Compound; Space group; System; Theory; Remark; Result
Ba2Sr2P2O; #139; -; r2SCAN+D4; -; average volume per atom 28.3 Å³ per atom
TiNb2Mo3(110) surface; #123; slab thickness = 4.5 Å; HSE03; -; density of states N(E) averaged over approximately EF ± 0.2 eV 1.099 states/eV per atom
Mg2Au2Ag3(100) surface; #12; slab thickness = 8.8 Å; AM05; doubtful: it includes the strain energy of another functional's geometry; specific surface energy 1.35 J/m2
Ba2ScSnO6; #123; -; r2SCAN+D3(BJ)-ATM; -; density of states N(E) averaged over approximately EF ± 0.4 eV 0.718 states/eV per atom
MgCd2HgS4; #6; neutral Hg vacancy, supercell size: 32 atoms; DFT-PBEsol; doubtful: the moment doesn't fit the electron count, so bands are partly filled on this k-mesh; "total magnetic moment per cell 0.906 Bohr magnetons; largest on-site spin moment 0.131 Bohr magnetons"
GeSi6; #166; substitutional Al impurity at the Ge site, site fraction 1/8; DFT-HSE06; -; calculated occupied-unoccupied gap 0.000 eV
RuZn2Si(10-10) surface; #194; slab thickness = 3.4 Å; DFT-HSE06; doubtful: it includes the strain energy of another functional's geometry; specific surface energy 1.62 J/m2
SrGa5(11-20) surface; #191; slab thickness = 4.6 Å; vdW-DF2; doubtful: it includes the strain energy of another functional's geometry; specific surface energy 0.25 J/m2
Pd2Sn4Sb; R-3m; (10-11) surface, 7.7 Å film; DFT-PBEsol; -; specific surface energy 0.58 J/m2
Ir7NiGe4; #12; -; DFT-r2SCAN; -; average volume per atom 14.1 Å³ per atom
Pd2AgSb(110) surface; #225; slab thickness = 6.8 Å; DFT-r2SCAN; -; work function Φ 4.67 eV
Hf3AlC; #63; substitutional N impurity at the C site, site fraction 1/6; DFT-PBEsol; -; density of states N(E) averaged over approximately EF ± 0.4 eV 0.563 states/eV per atom
TiMo3Se7Te; #1; neutral O in an interstitial position, supercell size: 24 atoms; r2SCAN+rVV10; doubtful: the average over energy may be far from the value at the Fermi level itself, and can even change the other way; density of states N(E) averaged over approximately EF ± 0.4 eV 0.157 states/eV per atom
Sr2ZnS3; Pnma; As substituting for S (site 2 of 3), 1 in 24; r2SCAN+D3(BJ); -; "total magnetic moment per cell 1 Bohr magnetons; largest on-site spin moment 0.384 Bohr magnetons"
Mg4Pt2GaSi; #187; -; MACE-MPA-0 (machine-learned potential); -; incompressibility 95 GPa
YAgTiS4; #74; -; DFT-PBEsol; -; average volume per atom 21.2 Å³ per atom